| Formula | Space group | Functional | Result |
|---|---|---|---|
| PtKCsTe2Se | P-1, No. 2 | r²SCAN+rVV10 | density 5.39 g/cm³; cohesive energy 3.45 eV/atom |
| AlZn2LiS4 | Pc, No. 7 | r²SCAN+rVV10 | density 3.14 g/cm³; energy above competing phases 10 meV/atom; cohesive energy 3.84 eV/atom |
| CdBi2Se4 | Fd-3m, No. 227 | r²SCAN+rVV10 | density 6.68 g/cm³; energy above competing phases 45 meV/atom; cohesive energy 2.94 eV/atom |
| Mg3Ge2O9H4 | P31m, No. 157 | r²SCAN+rVV10 | density 3.26 g/cm³; energy above competing phases -3 meV/atom; cohesive energy 4.75 eV/atom |